Calculated properties

Calculations on a (100)-oriented surface of GaZnNb in No. 129 (9.2 Å thick film) with r2SCAN meta-GGA yield an average distance from each atom to its closest neighbor of 2.564 Å, a height difference between the highest and lowest nuclei in the film of 7.913 Å and a smallest interatomic separation of 2.493 Å.
With DFT (PBEsol), we obtain for a thin (11-20)-oriented layer of Y2AsSb (≈8-Å-thick layer with the outermost Y substituted by La, indices in the ordered crystal's lattice basis) an average distance from each atom to its closest neighbor of 2.889 Å, a distance between the outermost atomic planes of 6.502 Å and a nearest-neighbor distance between a substituted site and the rest of the film of 2.844 Å.
Calculations on a (10-10)-oriented surface of AlGa2Pd4Ca in No. 166 (5.0 Å thick film) with r2SCAN meta-GGA yield an average distance from each atom to its closest neighbor of 2.560 Å, a height difference between the highest and lowest nuclei in the film of 4.506 Å and a smallest interatomic separation of 2.461 Å.
Calculations on a (11-20)-oriented surface of Ga4InAs2Sb3 in No. 160 (8.5 Å thick film) with r2SCAN meta-GGA yield an average distance from each atom to its closest neighbor of 2.557 Å, a height difference between the highest and lowest nuclei in the film of 7.160 Å and a smallest interatomic separation of 2.419 Å.
Calculations on a (010)-oriented surface of Au7Pd4 in No. 2 (9.7 Å thick film) with r2SCAN meta-GGA yield an average distance from each atom to its closest neighbor of 2.763 Å, a height difference between the highest and lowest nuclei in the film of 8.954 Å and a smallest interatomic separation of 2.710 Å.
Calculations on the (010) surface of Ir3B2 in Fdd2 (9.0 Å film) with r2SCAN meta-GGA yield an average distance from each atom to its closest neighbor of 2.084 Å, a height difference between the highest and lowest nuclei in the film of 7.860 Å and a smallest interatomic separation of 2.042 Å.
Calculations on a (010)-oriented surface of Ir5Fe in No. 8 (8.1 Å thick film) with r2SCAN meta-GGA yield an average distance from each atom to its closest neighbor of 2.557 Å, a height difference between the highest and lowest nuclei in the film of 6.548 Å and a smallest interatomic separation of 2.507 Å.
With r2SCAN meta-GGA, we obtain for the (010) surface of Y6CSe3S2 in C2/m (17.4 Å film) an average distance from each atom to its closest neighbor of 2.635 Å, a height difference between the highest and lowest nuclei in the film of 15.98 Å and a smallest interatomic separation of 2.398 Å.
Calculations on a (110)-oriented surface of SnAuYCa in No. 216 (7.8 Å thick film) with r2SCAN meta-GGA yield an average distance from each atom to its closest neighbor of 3.064 Å, a height difference between the highest and lowest nuclei in the film of 5.673 Å and a smallest interatomic separation of 2.897 Å.
Calculations on a (001)-oriented surface of Ag4CaP2 in No. 136 (8.2 Å thick film) with r2SCAN meta-GGA yield an average distance from each atom to its closest neighbor of 2.563 Å, a height difference between the highest and lowest nuclei in the film of 6.457 Å and a smallest interatomic separation of 2.439 Å.
With r2SCAN meta-GGA, we obtain for a (100)-oriented surface of ZnBeGe2As4 in No. 121 (8.3 Å thick film) an average distance from each atom to its closest neighbor of 2.335 Å, a height difference between the highest and lowest nuclei in the film of 7.467 Å and a smallest interatomic separation of 2.252 Å.
With DFT (PBEsol), we obtain for a (110)-oriented surface of GeTe2 in No. 122 (20.5 Å thick film) an average distance from each atom to its closest neighbor of 2.631 Å, a height difference between the highest and lowest nuclei in the film of 19.24 Å and a smallest interatomic separation of 2.599 Å.